{"compound": "Ag2SbS3", "space_group": "Imm2, No. 44", "method": "PET-MAD-S 1.6 (machine-learned potential)", "shear modulus (Hill average) [GPa]": 13.57, "Young's modulus (Hill average) [GPa]": 36.96, "Poisson's ratio (Hill average)": 0.362, "longitudinal speed of sound in a polycrystal [km/s]": 3.537, "transverse speed of sound in a polycrystal [km/s]": 1.647, "elastic Debye temperature [K]": 191.4}